Calculated properties

formula, space group, case, theory, remark, result
monoclinic CdC6O4N10H8, "C2/c, monoclinic", -, HSE06, -, calculated minimum direct energy gap 5.74 eV
monoclinic Na2CdGe2Se6, "Cc, monoclinic", -, r2SCAN, -, total magnetic moment per atom 0.00 μ_B/atom
Sc6TcPd5, Cmmm, neutral Sc vacancy, r2SCAN, -, ΔM_tot per vacancy 0.00 Bohr magnetons
Nb2Os, P42/mnm, -, r2SCAN, -, shear modulus μ 94 GPa; E-modulus 251 GPa
tetragonal Co4Ni15Ge, "P4/mmm, tetragonal", -, r2SCAN, -, formation enthalpy -0.03 eV atom⁻¹
orthorhombic LaCu5Si3, "Cmcm, orthorhombic", -, r2SCAN, -, cell volume per atom 15.2 Å^3/atom
monoclinic Ca2RhSi2, "C2/m, monoclinic", -, r2SCAN, -, density 3.87 g/cm³; energy relative to competing phases 49 meV atom⁻¹; cohesive energy per atom 4.55 eV atom⁻¹; density of states at the Fermi energy 0.38 per eV per atom
Li2MgPb, Fm-3m, -, PBEsol, -, density 5.33 g/cm³; energy relative to competing phases 12 meV atom⁻¹; density of states at the Fermi energy 0.24 per eV per atom
tetragonal BaZnBi2 (105), "I4/mmm, tetragonal", -, RPBE, relaxed again to a volume 9% larger than its try's, ΔE_H (RPBE) 0.05 eV
tetragonal Cd8Zn23CrTe32, "P-42m, tetragonal", -, r²SCAN+rVV10, -, cell volume per atom 29.7 Å^3/atom
monoclinic La28IrPd11, "Cm, monoclinic", -, r2SCAN, -, cell volume per atom 30.7 Å^3/atom
Ag2CdSiS4, I-42m, Fe on Ag's site, "r²SCAN, against HSE06's band edges", -, "depth of the donor charge transition level from the CBM 0.48 eV; ionization energy of the deepest defect level, measured from the nearer band edge 0.48 eV; defect emission peak energy 1.45 eV; classical capture barrier 3.07 eV"
monoclinic Zr15VSi16, "Cm, monoclinic", -, PBEsol, -, density 5.69 g/cm³; energy relative to competing phases 36 meV atom⁻¹; density of states at the Fermi energy 0.29 per eV per atom
double perovskite Sr2LaBiO6, -, -, HSE06, -, calculated E_g 3.53 eV
orthorhombic Y5AsSe4, "Immm, orthorhombic", -, r2SCAN, -, cell volume per atom 24.0 Å^3/atom
monoclinic Cu2HgSiTe2S2, "C2, monoclinic", -, HSE06, -, calculated minimum direct energy gap 1.05 eV; calculated band gap with SOC 0.99 eV